{"formula": "glassy Y2O3", "case": "one triplet O2 molecule, most stable site in a single supercell, center 2.05 Å from the nearest unperturbed host atom, shortest guest–host distance d(O–O) = 2.58 Å", "xc": "PBE0-D3(BJ) on r2SCAN+rVV10 geometries", "remark": "not checked against measurements; a learned potential made the glass; bonds of the glass change; the search can miss sites where the gas takes an electron or reacts; the gas is partly an ion, which semilocal DFT favours", "incorporation energy relative to the isolated gas species (negative if bound) [eV]": 0.53}